Calculated properties

Task: estimate the ωB97M-V//ωB97X-D3(BJ) result for the gas-phase ligand exchange MoO2Br2 + SiH(CH3)3 → MoH(O)2Br + SiBr(CH3)3.
Answer: Eckart κ(T) for the highest transition state at T = 100 °C 1, Eckart κ(T) for the highest transition state at T = 200 °C 1, Eckart κ(T) for the highest transition state at T = 300 °C 1 and Eckart κ(T) for the highest transition state at T = 400 °C 1

Q: What does LDA on r2SCAN+rVV10 geometries give for a free-standing Hf₀.₅Zr₀.₅O₂ slab (parent phase: monoclinic P21/c, orientation: (001), cation layers: 8) (bare, with alternating planes of hafnium and zirconium) (remark: not checked against measurements)?
A: The E_surf (mean of both faces) is 1.9 J/m^2, the relative energy ΔE referenced to monoclinic P21/c bulk is 396.3 meV per cation, the ΔE_bulk of the parent phase relative to the m-phase (P21/c) is 0.3 meV per cation and the vacuum-level difference ΔE_vac between the two sides (absolute value) is 0.15 eV.

Q: What does B2GP-PLYP-D3(BJ)//ωB97X-D3(BJ) give for gaseous Mo(NtBu)Me2 (name: (tert-butylimido)dimethylmolybdenum) (remark: not checked against measurements; a ground state's spin is unsure)?
A: The adiabatic electron affinity is 0.83 eV.

Q: What does r²SCAN give for an interstitial O atom (Oᵢ) in alpha-AlF₃ (R3̄c) (remark: the guest may have taken a host atom's site)?
A: The O–Al nearest-neighbour bond length for charge -2 is 1.69 Å.

Task: estimate the r2SCAN+rVV10 result for atomic O adsorbed on amorphous Si2N2O with 1.7 NH2, 3.4 OH and 3.4 NH per nm² (coverage 0.85 per nm²) (remark: not checked against measurements; one small patch, and a learned potential made the glass; the surface is metastable, as it has a lower form; a bond of the surface opens).
Answer: electronic adsorption energy ΔE_ads, exothermic negative -3.46 eV and energy of adsorption from half an isolated O₂ molecule -0.63 eV

Q: What does PBE0-D3(BJ) give for the gas-phase reaction Sb(NMe2) → Sb + NMe2 (remark: not checked against measurements; a ground state's spin is unsure)?
A: The bond dissociation enthalpy at 298 K is 183.2 kJ/mol and the ΔS(298 K, 1 bar) for the reaction is 119 J/(mol K).

Q: What does CCSD(T)//PBE0-D3(BJ) give for gaseous RuCl2(CO)3 (10 Pa in 100 Pa of N2) (remark: not checked against measurements)?
A: The log₁₀ of the equilibrium monomer fraction on a formula-unit basis at 100 °C is -8.4, the log₁₀ of the equilibrium monomer fraction on a formula-unit basis at 200 °C is -5.0, the log₁₀ of the equilibrium monomer fraction on a formula-unit basis at 300 °C is -2.8 and the log₁₀ of the equilibrium monomer fraction on a formula-unit basis at 400 °C is -1.3.

Task: estimate the HSE06 result for Pd1 Sr2 (Pnma) (at the r2SCAN equilibrium geometry, lattice constants ordered b < a < c).
Answer: ballistic conductance per unit area across the (111) plane 0.197 ×10¹⁵ S/m²

Task: estimate the ωB97X-D3(BJ) result for gaseous WOCl4⁺ (doublet, cation of: tetrachlorooxotungsten).
Answer: zero-point vibrational energy 0.250 eV, ω_min (harmonic) 56 cm^-1 and highest ν_harm 1146 cm^-1

Q: What does optB88-vdW//rev-vdW-DF2 give for CH₃C(CH₂)N* → CH₃C(CH)N* + H* on the Si-terminated Mo₃Si(110) surface (remark: the same calculation in rev-vdW-DF2 missed its lab check)?
A: The forward barrier E_a,fwd, referenced to the adsorbed reactant is 0.99 eV.

Q: What does r²SCAN give for C on Si's site next to interstitial Li in α-quartz SiO2 (P3221) (charge 0, C1 symmetry, local vibrational mode: the highest of 3, mainly a stretch of O-C)?
A: The fraction of the mode's kinetic energy on one O atom 1.33 Å from the defect C atom is 0.46, the fractional contribution of the defect's carbon atom to the kinetic energy of the mode is 0.38 and the vibration angle of the defect's C atom with respect to the c-axis is 51 °.

Task: estimate the PBE0-D3(BJ)//ωB97X-D3(BJ) result for the gas-phase ion-pair process e + GeH₂I → GeH₂⁺ + I⁻ + e with the cation as an ion–neutral complex (remark: not checked against measurements).
Answer: E_th (thermochemical, 0 K) 7.84 eV

Q: What does LAK on r2SCAN geometries give for an O atom (bonded to 1 Ga and 2 Zn; 3.17 Å from the defect) at an O vacancy holding one H (charge -1; as H on metal; the missing O was bonded to 4 Zn; nearest metals Zn at 1.6 Å, Zn at 1.8 Å, Zn at 1.9 Å, Zn at 2.1 Å and Zn at 2.9 Å) in gallium zinc oxide (amorphous, 1 Ga per 2 Zn) (remark: such values missed their lab check; a learned potential made the glass; it may ionize in a larger cell; metals trap two of the electrons, and in HSE06 such forms are almost never as stable as charge +1)?
A: The NQCC C_Q for ¹⁷O is 2.93 MHz.

Task: estimate the r2SCAN with semicore states result for a Zn atom (bonded to 4 O at 1.96 to 1.98 Å) in amorphous In-Ga-Zn-O (In:Ga:Zn = 2:1:3) (pristine structure from quench run 1) (remark: such values missed their lab check; a learned potential made the glass).
Answer: ⁶⁷Zn quadrupole coupling constant (C_Q) 34.9 MHz

Task: estimate the B3LYP-D4/C-PCM with no outer waters result for [Ge(OH)₄](aq) (tetrahedral coordination, spin singlet).
Answer: largest harmonic vibrational wave number ν̃ 3780 cm^-1

Q: What does rev-vdW-DF2 give for a free-standing 2H-WS₂ monolayer containing Cl_S next to V_S in the opposite S sublayer?
A: The q at E_F = E_VBM + E_g/2 is 0.00 e.

Q: What does r²SCAN give for O at the Σ3 (111) symmetric tilt boundary about [11̄0] in bcc Mo (1.45 at/nm² of solute) (remark: this method missed its lab check)?
A: The lowest segregation energy E_seg,min with respect to the most stable solute site in bulk Mo (negative if bound) is -2.67 eV.

Task: estimate the PBE0-D3(BJ)/SMD//B3LYP-D4 result for the aqueous cleavage of the Ga-N bond of Ga(OH)2(H2O)-NH2 (a cluster model of GaN) by HF (3 further explicit waters, etchant at 1 mol/L, a path on which the metal first binds the new group) (remark: this method missed its lab check; the metal has fewer neighbors than in many solids, so may react far more easily than its film; the metal may hold too few waters; ωB97M-V's barriers on metals are below measured ones).
Answer: ΔG‡ at 25 °C (maximum rise in G from the reactants or any prior minimum) 44.5 kJ/mol and log10 k (Eyring, per bond, k in s⁻¹, 25 °C, 1 M etchant) 5.0

Q: What does HSE06-D3(BJ)//r2SCAN+rVV10 give for the reaction Ru(C6H6)(chd) → C12H13Ru* + H* (by C-H scission; Ru(C6H6)(chd) = (benzene)(1,3-cyclohexadiene)ruthenium) on native oxide of tungsten, modeled as amorphous WO₃ with 4.1 OH per nm² (cell footprint 1.46 nm²) (remark: r2SCAN+rVV10 missed its lab check on barriers; a lower path may exist; one patch of a glass that a learned potential made)?
A: The barrier height measured from the adsorbed state is 1.50 eV and the transition-state level, with the zero of energy at the separated reactants is 0.58 eV.

Q: What does RPBE ΔSCF on r2SCAN+rVV10 geometries give for a surface Al atom (bonded to 6 Ru and 3 Al, and to 2 C of the adsorbate; 0.1 Å below the adsorbate-free surface's top heavy atom) beside intact adsorbed (benzene)(1,3-cyclohexadiene)ruthenium on bare RuAl (110) substrate (surface concentration Γ = 1.00 nm⁻²) (remark: its lab check passed, but had no case like this; partly dissociated, with a bond stretched by over 18%; its calibration, in a metal, may not carry over; at best metastable, as a reacted form is lower)?
A: The E_B(Al 2p3/2) (E_F = 0, calibrated to one experimental line) is 72.21 eV.

Task: estimate the r2SCAN+rVV10 result for a free-standing (111) film of 5 cation layers cut from polar orthorhombic (Pca21) HfO2 (polar axis c, with 3 NH3 taken up on each face per 45 Å² cell) (remark: not checked against measurements).
Answer: average cation Bader charge in cation layer 1 (counted from the positive polar surface) 2.63 e, average cation Bader charge in cation layer 2 (counted from the positive polar surface) 2.66 e, average cation Bader charge in cation layer 3 (counted from the positive polar surface) 2.66 e, average cation Bader charge in cation layer 4 (counted from the positive polar surface) 2.66 e and average cation Bader charge in cation layer 5 (counted from the positive polar surface) 2.64 e

Task: estimate the LDA result for polar orthorhombic (Pca21) ZrO₂ with Lu on 12.5% of the cation sites and Ta on 12.5% of the cation sites (no applied stress, one quasirandom Zr₂₄Lu₄Ta₄O₆₄ supercell, single-domain homogeneous reversal by way of the T phase (P4_2/nmc)) (remark: the same calculation in r2SCAN+rVV10 missed its lab check; real films switch at far lower fields).
Answer: intrinsic coercive field from the maximum slope of the switching path, forward 10.9 MV/cm and E_c (intrinsic, max. path slope, backward) 11.1 MV/cm

Task: estimate the PBEsol result for In1 Ru1 Sc2 (P4/mmm) (remark: not checked against measurements).
Answer: (ρ₀λ)_a, constant mean free path 21.5 ×10⁻¹⁶ Ω m², c-axis ρ₀λ figure of merit in the constant-mean-free-path approximation 11.8 ×10⁻¹⁶ Ω m² and direction-averaged ρ₀λ product (constant mean free path approximation) 16.9 ×10⁻¹⁶ Ω m²

Q: What does PBEsol ΔSCF on r2SCAN+rVV10 geometries give for a C atom (bonded to 2 N, and to Cu of the surface) of intact adsorbed 1,3-dimethylimidazol-2-ylidene on pristine copper (111) substrate (surface concentration Γ = 1.14 nm⁻²) (remark: not checked against measurements)?
A: The core-level C 1s binding-energy shift (relative to C bonded to 2 N in gaseous IMe, after adding the adsorbate-free surface's work function) is 0.56 eV.

Task: estimate the LAK on r2SCAN geometries result for an In atom (bonded to 5 O at 2.03 to 2.35 Å) in indium zinc oxide (amorphous, 1 In per 2 Zn) (pristine structure from quench run 2) (remark: such values missed their lab check, which had only other elements; a learned potential made the glass).
Answer: ¹¹⁵In NMR quadrupolar coupling parameter C_Q 257 MHz

Q: What does HSE06-D3(BJ)//r2SCAN+rVV10 give for the reaction SiH2Cl2(g) → SiHCl2* + H* (dissociative adsorption; SiHCl2 goes to the P atom and H to the Si atom) at the two atoms of one dimer (bare Si and bare P) on clean Si(001)-(2×1) (cell cross-section 2.36 nm² parallel to the surface) (remark: not checked against measurements; its electronic state is in doubt)?
A: The adsorption energy before reaction, E(adsorbed) − E(separated) is -0.64 eV and the reaction energy from separated reactants to product is -1.72 eV.

Q: What does TASK give for a C dangling bond (backed by three Si) with added NH2 near the interface of SiO2 on the polar faces of 4H-SiC (0.9 Å into the 4H-SiC from interface 2, the C face, (000-1), of 4H-SiC against SiO2) (remark: one site in one model; a lower structure may be missing; the same calculation in HSE06 missed its lab check)?
A: The thermodynamic transition level ε(+1/0) relative to the 4H-SiC valence band maximum is 0.33 eV.

Q: What does r²SCAN give for Si diffusing by the vacancy mechanism in Al3 Ti1 (I4/mmm) (substituting for Al, as a complex with a vacant Al site)?
A: The Bader atomic charge of silicon in the transition-state configuration is -1.71 e, the magnetic moment of Si at the transition state is 0.0 μB, the saddle-point relaxation volume is -5.2 Å³, the closest Si-Al contact in the saddle-point configuration is 2.65 Å and the closest Si-Ti contact in the saddle-point configuration is 2.79 Å.

Task: estimate the PBEsol result for a TiN(111)/orthorhombic Hf₀.₅Zr₀.₅O₂/TiN(111) heterostructure with one O atom replaced by H (distance to the outermost electrode plane 0.9 Å, interface 1, neighbours: 3 Ti, 1 Zr, sheet density 6.3×10¹³ cm⁻²) (remark: one site in one model; the oxide holds a little charge at the Fermi level; only its sign was checked against measurements).
Answer: change in n-type Schottky barrier height, ΔSBH_n (positive with rising EWF) 0.02 eV

Q: What does r²SCAN give for an O atom (bonded to 3 Ga; to 2 Ga without the defect; 2.83 Å from the defect) at an O vacancy holding one H (charge -1; as H on metal; the missing O was bonded to 4 Ga; nearest metals Ga at 1.9 Å, Ga at 2.1 Å, Ga at 2.2 Å, Ga at 2.3 Å and Ga at 3.2 Å) in amorphous Ga2O3 (remark: such values missed their lab check; a learned potential made the glass; metals trap two of the electrons, and in HSE06 such forms are almost never as stable as charge +1)?
A: The NQCC C_Q for ¹⁷O is 5.51 MHz and the electric field gradient asymmetry parameter is 0.37.

Task: estimate the r²SCAN result for Be on Ti's site in C54 TiSi2 (Fddd) (remark: not checked against measurements).
Answer: lowest eigenvalue of the elastic dipole tensor (positive for lattice expansion) -6.5 eV, middle principal value of the elastic dipole tensor P_ij (positive = expands the crystal) -1.3 eV and largest principal value of the elastic dipole tensor (positive for lattice expansion) 1.0 eV

Task: estimate the r2SCAN + Boltzmann transport with a constant mean free path result for As3 Ba1 (C2/m) (structure relaxed with r2SCAN, axes chosen so that a > b > c) (remark: this method missed its lab check; without dispersion, so weakly bound layers or chains may lie too far apart; its Fermi surface is small, so slight doping could change this greatly; it has a gap, or nearly one, in some functional, so may be no metal; so anisotropic that a polycrystal's value can lie far from the mean).
Answer: directional mean of the ordinary Hall coefficient for ω_cτ ≪ 1 at 295 K (R_H < 0 for electrons) -320 ×10⁻¹⁰ m³/C